Calculated properties

At the PBEsol on HSE06 geometries level, Cr replacing Al in aluminium nitride (charge -2, spin 5/2, about C3v symmetry, nucleus: N with 4 Al at 1.88 to 1.90 Å, 3.22 Å from the atom with the most spin) shows an isotropic ¹⁴N hyperfine coupling a of 2.06 MHz, an axial ¹⁴N hyperfine coupling b (A∥ = a + 2b) of 0.26 MHz, a quadrupole coupling eQVzz/h of ¹⁴N of -0.12 MHz and a net spin on the atom (in its Voronoi cell) of 0.023 electrons. At the r2SCAN on HSE06 geometries level, the Al–O complex (Al(Si)–O(N)) in sinoite (disilicon dinitride oxide) (charge -1, spin 1/2, about C1 symmetry, nucleus: N with 3 Si at 1.73 to 1.74 Å, 2.73 Å from the atom with the most spin) (remark: this charge is never the stable one; in a test radical the isotropic part was over 25% off the all-electron value) shows an isotropic ¹⁴N hyperfine coupling a of 9.14 MHz and an axial ¹⁴N hyperfine coupling b (A∥ = a + 2b) of 2.34 MHz. At the PBEsol on HSE06 geometries level, Co replacing B in boron nitride (space group F-43m) (charge +1, spin 1/2, about Cs symmetry, nucleus: N with 3 B at 1.52 to 1.56 Å and 1 Co at 1.74 Å, 1.74 Å from the atom with the most spin) shows an isotropic ¹⁴N hyperfine coupling a of 6.11 MHz, an axial ¹⁴N hyperfine coupling b (A∥ = a + 2b) of 8.09 MHz, a quadrupole coupling eQVzz/h of ¹⁴N of -0.69 MHz and a net spin on the atom (in its Voronoi cell) of 0.127 electrons. According to DD-PBE0 on HSE06 geometries, the F–Li complex (F(N)–Li(Ga)) in gallium mononitride (charge +1, spin 1/2, about Cs symmetry, nucleus: N with 3 Ga at 1.94 to 1.95 Å and 1 Li at 2.37 Å, with the most spin) has an isotropic ¹⁴N hyperfine coupling a of 24.5 MHz, an axial ¹⁴N hyperfine coupling b (A∥ = a + 2b) of 34.1 MHz, a quadrupole coupling eQVzz/h of ¹⁴N of 4.03 MHz and a net spin on the atom (in its Voronoi cell) of 0.730 electrons. At the r2SCAN on HSE06 geometries level, the Al–Mg complex (Al(Si)–Mg(Si)) in beta-trisilicon tetranitride (charge 0, spin 1/2, about C1 symmetry, nucleus: N with 2 Si at 1.65 to 1.66 Å and 1 Mg at 1.91 Å, 3.11 Å from the atom with the most spin) (remark: in a test radical the isotropic part was over 25% off the all-electron value) shows an isotropic ¹⁴N hyperfine coupling a of 3.79 MHz and an axial ¹⁴N hyperfine coupling b (A∥ = a + 2b) of 3.43 MHz. According to PBEsol on HSE06 geometries, N on O's site next to N on O's site in monoclinic ZrO2 (space group P21/c) (charge +3, spin 1/2, on the O site with 3 Zr at a mean 2.09 Å and the O site with 3 Zr at a mean 2.09 Å, about C1 symmetry, nucleus: N with 1 N at 1.18 Å and 3 Zr at 2.36 to 2.86 Å, part of the defect and with the most spin, mean of 2 alike) has an isotropic ¹⁴N hyperfine coupling a of 2.33 MHz, an axial ¹⁴N hyperfine coupling b (A∥ = a + 2b) of 18.5 MHz, a quadrupole coupling eQVzz/h of ¹⁴N of 3.60 MHz and a net spin on the atom (in its Voronoi cell) of 0.356 electrons. At the r2SCAN on HSE06 geometries level, the N–S complex (N(Si)–S(Si)) in elemental silicon (charge 0, spin 1/2, about C3v symmetry, nucleus: N with 3 Si at 1.83 Å, part of the defect, 4.48 Å from the atom with the most spin) (remark: the cell is far too small for this state; sensitive to the k-mesh; in a test radical the isotropic part was over 25% off the all-electron value) shows an isotropic ¹⁴N hyperfine coupling a of 23.2 MHz and an axial ¹⁴N hyperfine coupling b (A∥ = a + 2b) of 0.41 MHz. At the PBEsol on HSE06 geometries level, N on O's site next to Ti on Hf's site in HfO2 (space group Pca21) (charge 0, spin 1/2, on the O site with 3 Hf at a mean 2.10 Å, about C1 symmetry, nucleus: N with 1 Ti at 1.94 Å and 2 Hf at 2.26 Å, part of the defect and with the most spin) (remark: this charge is never the stable one; the electron may be partly the host's own) shows an isotropic ¹⁴N hyperfine coupling a of 16.0 MHz, an axial ¹⁴N hyperfine coupling b (A∥ = a + 2b) of 32.5 MHz, a quadrupole coupling eQVzz/h of ¹⁴N of 5.14 MHz and a net spin on the atom (in its Voronoi cell) of 0.745 electrons. According to r2SCAN on HSE06 geometries, the N–P complex (N(O)–P(Si)) in zircon-type hafnium(IV) silicate (charge -1, spin 1/2, about C1 symmetry, nucleus: N with 1 P at 1.56 Å and 2 Hf at 2.10 to 2.20 Å, part of the defect, 4.35 Å from the atom with the most spin) (remark: this charge is never the stable one; in a test radical the isotropic part was over 25% off the all-electron value) has an isotropic ¹⁴N hyperfine coupling a of 1.16 MHz and an axial ¹⁴N hyperfine coupling b (A∥ = a + 2b) of 0.06 MHz. According to hybrid DFT (HSE06), the N–Ti complex (N(C)–Ti(Si)) in 4H-carborundum (space group P6_3mc) (4H polytype, charge 0, spin 1/2, on the hexagonal site of C and the quasi-cubic site of Si, about Cs symmetry, nucleus: N with 3 Si at 1.83 Å and 1 Ti at 2.11 Å, part of the defect, 2.11 Å from the atom with the most spin) has an isotropic ¹⁴N hyperfine coupling a of -2.08 MHz, an axial ¹⁴N hyperfine coupling b (A∥ = a + 2b) of 0.79 MHz, a quadrupole coupling eQVzz/h of ¹⁴N of -1.94 MHz, a field-gradient asymmetry η of 0.02, a net spin on the atom (in its Voronoi cell) of 0.028 electrons and a net s spin on the atom (in its PAW sphere) of -0.001 electrons. According to hybrid DFT (HSE06), the Cu–N complex (Cu(Zn)–N(O)) in zinc monoxide (charge +3, spin 1/2, about Cs symmetry, nucleus: N with 1 O at 1.25 Å and 1 Cu at 1.88 Å, part of the defect and with the most spin) (remark: may be spin-contaminated) has an isotropic ¹⁴N hyperfine coupling a of 16.9 MHz, an axial ¹⁴N hyperfine coupling b (A∥ = a + 2b) of -32.0 MHz, a quadrupole coupling eQVzz/h of ¹⁴N of -2.64 MHz, a field-gradient asymmetry η of 0.59, a net spin on the atom (in its Voronoi cell) of 1.063 electrons and a net s spin on the atom (in its PAW sphere) of 0.020 electrons.